PBEsol+D3 gives Al substituting for Zn in ordered Hg₀.₅Zn₀.₅Te (space group R3m, no. 160) (1 of 7 replaced) (remark: doubtful: it includes the strain energy of another functional's geometry) a substitution energy E_sub of 0.8 eV.

PET-OMat-S+D3(BJ) (machine-learned potential) gives Cd substituting for Ga (site 3 of 5) in AlGa₅As₄Sb₂ (space group P1, no. 1) (1 of 10 replaced) a substitution energy E_sub of 1.0 eV.

DFT (LDA) gives Se substituting for Te in WVS2Te2 (space group P-6m2) (1 in 8) (remark: doubtful: it includes the strain energy of another functional's geometry) a substitution energy E_sub of -1.0 eV.

PBE+D3(BJ) predicts that Cl substituting for I (site 2 of 2) in ordered RuBr₁.₅I₁.₅ (space group Amm2, no. 38) (1 of 12 replaced) has a substitution energy E_sub of -0.3 eV.

DFT (PBE) gives substitutional Cl in Te (space group P3₁21, no. 152) (1 of 27 replaced) (remark: doubtful) a substitution energy E_sub of -0.2 eV.

PET-OMAD-S (machine-learned potential) predicts that Sn substituting for Sb in Ir₃CoHf₄Sb₄ (space group P4̄3m, no. 215) (1 of 8 replaced) has a substitution energy E_sub of 0.3 eV.

PET-OMat-S (machine-learned potential) gives Fe substituting for Pd in PdCoSi4 (space group P4/mmm) (1 in 4) a substitution energy E_sub of -0.1 eV.

PET-MAD-S 1.6 (machine-learned potential) predicts that Zn substituting for Ga in GaAs (space group P-3m1) (1 in 18) has a substitution energy E_sub of 0.2 eV.

MACE-MPA-0 (machine-learned potential) predicts that W substituting for Ti (next to 4 C and 2 N) in Ti₂CN (space group P4/mmm, no. 123) (1 of 16 replaced) has a substitution energy E_sub of 1.8 eV.

DFT (LDA) gives Mg substituting for Ti (site 2 of 2) in HfTi3Si8 (space group C222) (1 in 6) a substitution energy E_sub of 2.8 eV.

DFT (PBEsol) gives B substituting for C (next to 4 Si) in ordered Si₀.₅Ge₀.₅C (space group P4̄m2, no. 115) (1 of 16 replaced) a substitution energy E_sub of 1.9 eV.

vdW-DF-C09 predicts that Y substituting for La in Li₃Mn₂La (space group P6/mmm, no. 191) (1 of 6 replaced) (remark: doubtful: it includes the strain energy of another functional's geometry) has a substitution energy E_sub of 0.0 eV.

DFT (PBEsol) predicts that Pb substituting for Li (next to 4 Bi and 4 Li) in cubic BiLi₃ (1 of 24 replaced) has a substitution energy E_sub of 2.1 eV.

DFT (PBEsol) gives Cr substituting for Si in sillimanite (Al₂SiO₅) (1 of 4 replaced) (remark: doubtful: it includes the strain energy of another functional's geometry) a substitution energy E_sub of 4.0 eV.

SevenNet-l3i5 (machine-learned potential) gives Al substituting for Cu in Sn3CuO4 (space group P4mm) (1 in 4) (remark: doubtful: it includes the strain energy of another functional's geometry) a substitution energy E_sub of -3.8 eV.

DFT (PBE) gives Sb substituting for Ge (site 5 of 6) in ordered Si₀.₅Ge₀.₅ (space group P3m1, no. 156) (1 of 18 replaced) (remark: doubtful: it includes the strain energy of another functional's geometry) a substitution energy E_sub of 1.1 eV.

DFT (LDA) predicts that Cl substituting for Se (next to 3 Mo) in MoTaS₂Se₂ (space group P3m1, no. 156) (1 of 8 replaced) (remark: doubtful: it includes the strain energy of another functional's geometry) has a substitution energy E_sub of 0.1 eV.

DFT (r2SCAN) predicts that S substituting for N in γ-Ge₃N₄ (space group Fd3̄m, no. 227) (1 of 16 replaced) (remark: doubtful: it includes the strain energy of another functional's geometry) has a substitution energy E_sub of 2.9 eV.

DFT (LDA) predicts that N substituting for O in stishovite (SiO₂) (1 of 16 replaced) (remark: doubtful: it includes the strain energy of another functional's geometry) has a substitution energy E_sub of 4.9 eV.

DFT (PBE) gives Br substituting for Se in In4SeS3 (space group Pm) (1 in 4) (remark: doubtful: it includes the strain energy of another functional's geometry) a substitution energy E_sub of 0.3 eV.

DFT (PBEsol) predicts that Ir substituting for Pt (12-fold site) in Pt5HgP (space group P4/mmm) (1 in 20) has a substitution energy E_sub of 1.2 eV.

PET-MAD-S 1.6 (machine-learned potential) predicts that Hf substituting for Nb in K₂SbNbO₆ (space group P4/mmm, no. 123) (1 of 4 replaced) has a substitution energy E_sub of -0.5 eV.

DFT (PBE) predicts that Co substituting for In (next to 1 Ga and 3 Se) in Ga₂In₂SSe₃ (space group P3m1, no. 156) (1 of 8 replaced) (remark: doubtful: it includes the strain energy of another functional's geometry) has a substitution energy E_sub of 1.7 eV.

DFT (PBE) predicts that Sb substituting for Si (next to 3 Ge and 1 Si) in Ge2Si3 (space group P-1) (1 in 18) (remark: doubtful: it includes the strain energy of another functional's geometry) has a substitution energy E_sub of 1.0 eV.